Within r²SCAN + spin-orbit coupling, Cs₂SnAs₂O₆ in P-3m1, #164 is found to have a r2SCAN Eg w/ SOC of 2.90 eV.
Within r²SCAN + spin-orbit coupling, Ba4YSbO8 in Cmmm is found to have a r2SCAN Eg w/ SOC of 3.63 eV.